Calculated properties

low-density amorphous InGaZnO$_{4}$ (4.75 g/cm³), H atom (neighbours Zn at 1.72 Å (which has 3 O), In at 2.20 Å (5 O), In at 2.21 Å (5 O); nearest O at 2.37 and 2.64 Å) at interstitial H (charge -1; as H on metal; nearest metals Zn at 1.7 Å, In at 2.2 Å, In at 2.2 Å, Ga at 2.9 Å and In at 3.3 Å) by r2SCAN meta-GGA (remark: such values missed their lab check, which had only other elements; a learned potential made the glass; usually not the lowest form at this charge; includes a lasting rearrangement of the glass) => quadrupolar coupling C_Q(²H) 0.045 MHz, asymmetry η$_{Q}$ of the quadrupole coupling tensor 0.41
β-Si$_{3}$N$_{4}$(0001) with surface densities of 6.0 nm⁻² for NH$_{2}$ and 6.0 nm⁻² for NH, band of the symmetric N-H stretch of weakly hydrogen-bonded NH2 bonded to Si (2 modes per cell) at the reacting site after the step N-MoF5* + N2H4 → N-MoF4(NHNH2)* + HF (earlier: MoF6 binds at N-H and loses F as HF; one surface proton had also moved), cell area 1.5 nm² by GGA-PBEsol (remark: the product may have lower forms) => average length of the stretching bonds 1.022 Å
the reaction cyclo[CH(O)CH2CH2CHCHCH]* → cyclo[CH(O)CH2CHCHCHCH]* + H* on Rh(111) by harmonic transition-state theory on rev-vdW-DF2 (remark: this method missed its lab check on barriers) => log10 k$_{fwd}$ (s⁻¹) at 200 °C 8.8, log10 k$_{fwd}$ (s⁻¹) at 300 °C 9.5, log10 k$_{fwd}$ (s⁻¹) at 400 °C 10.0, log₁₀(k_−1/s⁻¹), reverse step, per site with θ = 1 for each reacting adsorbate, T = 300 °C 7.3
a-In$_{2}$O$_{3}$, In atom (bonded to 5 O and 1 H; to 5 O without the defect; 2.23 Å from the defect) at interstitial H (charge -1; as H on metal; nearest metals In at 1.8 Å, In at 2.2 Å, In at 2.8 Å, In at 3.4 Å and In at 3.5 Å) by r2SCAN meta-GGA (remark: such values missed their lab check, which had only other elements; a learned potential made the glass; usually not the lowest form at this charge; the sign means little, as η is near 1) => quadrupole coupling constant C_Q of ¹¹⁵In -163 MHz, asymmetry η$_{Q}$ of the quadrupole coupling tensor 0.96
freestanding (101)-oriented HfO$_{2}$ thin film 8 cation layers thick, cut from the ferroelectric orthorhombic Pca2_1 phase, P$_{s}$ along c, 1 × (F⁻ on the + face, H⁺ on the − face) adsorbed per cell of area 36 Å² by one-shot HSE06 on r2SCAN+rVV10 orbitals and geometries (remark: not checked against measurements; sensitive to the arrangement of H; the k-mesh can miss a band edge) => ionisation energy E$_{I}$ on the P+ side 7.69 eV, ionization energy of the negative polar surface 6.81 eV, χ (P⁺ surface) 2.26 eV, EA of the negatively polarized surface 1.38 eV, computed band-gap energy (counting any surface states) 5.43 eV
Si(110), with one H on each top Si atom, band of the symmetric Mo-O stretch of O bonded to Mo (one mode per cell) at the reacting site after the step Si-H* + MoO2Cl2 → Si-MoO2Cl* + HCl, 1.3 nm² cell by r2SCAN+rVV10 (remark: the product may have lower forms) => wave number (harmonic) 1010 cm⁻¹, harmonic frequency of the deuterated isotopologue (D replacing H) 1010 cm⁻¹
CF$_{2}$ on free-standing graphene, molecular adsorption, coverage 0.77 nm⁻² by RPBE-D3//r2SCAN+rVV10 (remark: not checked against measurements) => E$_{ads}$ (negative for stable adsorption) -0.13 eV
gas-phase dissociative ionization e⁻ + B(vinyl)2 → B(vinyl) + C2H3⁺ + 2 e⁻ by PBE0-D3(BJ)//ωB97X-D3(BJ) (remark: not checked against measurements) => thermodynamic threshold (T = 0 K) 13.12 eV
isolated neutral V–Bi diatomic system, lowest-lying state found, measured from the free-atom dissociation limit by scalar-relativistic CCSD(T) (remark: not checked against measurements) => interatomic potential energy U(r) at r = 0.45 Å 3429.2 eV, interatomic potential energy U(r) at r = 0.5 Å 2502.2 eV, interatomic potential energy U(r) at r = 0.6 Å 1384.9 eV, interatomic potential energy U(r) at r = 0.7 Å 792.5 eV, interatomic potential energy U(r) at r = 0.8 Å 478.0 eV, interatomic potential energy U(r) at r = 0.9 Å 303.1 eV
gaseous BH(OEt), name: ethoxohydridoboron by ωB97M-V without VV10//ωB97X-D3(BJ) => permanent electric dipole moment 1.95 D
zinc blende GaN with Sc on 66.7% of the cation sites, stress-free, one quasi-random Sc32Ga16N48 cell by r2SCAN+rVV10 => a lattice parameter 4.740 Å
RuOF adsorbed on Ru(0001) precovered with 5.9 I per nm², 1.02 nm² cell by rev-vdW-DF2 => sum of net atomic Bader charges over the adsorbate -0.62 e, change in work function due to adsorption 0.67 eV, highest harmonic wavenumber of the adsorbate 597 cm⁻¹
HfZrO4 [Pc], C on O's site, polar orthorhombic phase, Hf and Zr in alternate (001) planes, charge +2, on the O site with 2 Hf at 2.12 to 2.24 Å and 2 Zr at 2.15 to 2.26 Å, atom: C with 2 O at 1.48 to 1.50 Å, 1 Hf at 2.18 Å and 2 Zr at 2.22 to 2.81 Å, part of the defect by r2SCAN meta-GGA => QTAIM atomic charge of C in the ground state 0.01 e
gas-phase CO⁺ formation via e⁻ + Co(CO)$_{4}$ → Co(CO)$_{3}$ + CO⁺ + 2e⁻ by ωB97M-V//ωB97X-D3(BJ) (remark: not checked against measurements) => thermodynamic threshold (T = 0 K) 15.28 eV
isolated neutral Sr–Ru diatomic system, lowest-lying state found, measured from the free-atom dissociation limit by scalar-relativistic CCSD(T) (remark: not checked against measurements; less sure, as one determinant describes the pair poorly) => interatomic potential energy U(r) at r = 2.2 Å -0.713 eV
S_Mo in free-standing monolayer Janus 2H-MoSSe by rev-vdW-DF2 (remark: such values missed their lab check) => ε(0/1+) − E$_{v}$ -0.02 eV, E$_{c}$ − ε(0/1+) 1.63 eV, (+1/0) charge transition level relative to the vacuum level -5.88 eV, ε(1−/0) − E$_{v}$ 1.23 eV, E$_{c}$ − ε(1−/0) 0.38 eV, (0/-1) charge transition level relative to the vacuum level -4.63 eV
SiOCH model surface of methylated a-SiO$_{2}$ (2.8 Si-CH$_{3}$/nm², 1.4 OH/nm²), SiH3Cl adsorbed, supercell area 1.45 nm², p$_{gas}$ = 10 Pa by transition-state theory on rev-vdW-DF2//r2SCAN+rVV10 (remark: not checked against measurements; one patch of a glass that a learned potential made; the slab may have a lower form) => log10(θ) at adsorption-desorption equilibrium for the intact molecule, 250 °C, reactions ignored -7.8
clean molybdenum (110) surface, p-toluidine adsorbed, supercell area 1.12 nm², p$_{gas}$ = 10 Pa by transition-state theory on optB88-vdW//r2SCAN+rVV10 (remark: not checked against measurements) => log10(θ) at adsorption-desorption equilibrium for the intact molecule, 250 °C, reactions ignored 0.0
5-layer stack of BN in Ab Bc Ca Ab Bc stacking, stacking order: bottom → top, anions: uppercase by HSE06 on r2SCAN+rVV10 geometries (remark: not checked against measurements) => energy of the valence band top at K measured from the vacuum level above -6.160 eV, VBM weight on layer 1 from the bottom 100 %, VBM weight on layer 2 from the bottom 0.00 %, VBM weight on layer 3 from the bottom 0.00 %, VBM weight on layer 4 from the bottom 0.00 %, VBM weight on layer 5 from the bottom 0.00 %
amorphous phase of In-Ga-Zn-O with 3:1:2 cation stoichiometry, O atom (bonded to 2 Ga and 2 Zn; 3.07 Å from the defect) at interstitial H (charge -1; as H on metal; nearest metals Zn at 1.7 Å, Zn at 1.7 Å, In at 3.0 Å, In at 3.2 Å and Ga at 3.3 Å) by HSE06 on r2SCAN geometries (remark: such values missed their lab check; a learned potential made the glass; the structure isn't a minimum in HSE06; usually not the lowest form at this charge; includes a lasting rearrangement of the glass; the sign means little, as η is near 1) => ¹⁷O quadrupole coupling constant (C_Q) -2.19 MHz
wurtzite AlN with Mg on 16.7% of the cation sites and Hf on 16.7% of the cation sites, (0001) film at 0% biaxial strain, one quasi-random Al32Mg8Hf8N48 cell by GGA-PBEsol (remark: not checked against measurements) => longitudinal bulk acoustic wave velocity along the c axis, open circuit 7.42 km/s
clean tungsten (110) surface, (cyclopentadienyl)tris(dimethylamido)hafnium adsorbed on a full inhibitor layer of pyridine (bound by pyridine → C5H4N* + ½ H2; 4.7 per nm²), supercell area 1.48 nm², p$_{gas}$ = 10 Pa by transition-state theory on optB88-vdW//r2SCAN+rVV10 (remark: not checked against measurements; with estimated vibrations) => log10(θ) at adsorption-desorption equilibrium for the intact molecule, 250 °C, reactions ignored -7.7
reaction Ir(acac)(CO)2(g) + 3 HCOOH(g) → Ir(s) + 10 CO(g) + 13/2 H2(g), acac: acetylacetonate by ωB97M-V with measured sublimation enthalpies (remark: this method missed its lab check) => reaction enthalpy at 298 K 7.50 eV
a-Al$_{2}$O$_{3}$ (7.2 OH/nm²), reaction InCp → In* + C5H5* (InCp = (cyclopentadienyl)indium), 1.11 nm² supercell by r2SCAN+rVV10 (remark: one patch of a glass that a learned potential made; other bonds change too; the slab has a lower form) => d(In–O) of the new bond in the product 2.50 Å, d(C–Al) of the new bond in the product 2.34 Å